According to r2SCAN, the (110) surface of TcCoAl (I4mm) has a workfunction of 4.72 eV.
At the r2SCAN level, the Zr₆Cu₁₆Al₇ (210) surface (Fm3̄m, cubic) shows a γ_surf of 2.10 J/m^2.
According to r2SCAN+rVV10 with HSE06 band edges, Pnnm CuSe2(010) on P63/mmc LiNbO2(0001) (remark: this method failed a lab check: a barrier's change between two metals on one substrate) has a Φ_Bn of 2.22 eV and a Φ_Bp of 0.136 eV.
According to r2SCAN, TaAlGe (Fdd2, orthorhombic) has a heat of formation of -0.30 eV per atom.
According to r2SCAN+rVV10, Fm-3m KCl(110) on I41/amd YPO4(100) has an interface separation energy of 0.771 J/m^2, a shortest nearest-neighbour distance across the interface of 2.43 angstrom and an interface dipole potential of -1.82 eV.
At the r2SCAN+rVV10 level, H-phase Ti₂AlN(0001)/cubic SnF₃(100), coincidence cell 2 shows a shortest nearest-neighbour distance across the interface of 1.97 angstrom and an interface dipole potential of -0.185 eV.
According to r2SCAN+rVV10 with HSE06 band edges, monoclinic As₂Te₃(001) on a tetragonal Cu₂S(100) substrate has a barrier height for holes going from As₂Te₃ to Cu₂S of 0.155 eV and a barrier height for electrons going from Cu₂S to As₂Te₃ of -0.497 eV.
According to derived from HSE06 and from an estimate of the branch point (r2SCAN+rVV10), Ge₃Te₂Se (P3m1, trigonal) has a shifted branch-point energy relative to the conduction band minimum of -1.007 eV.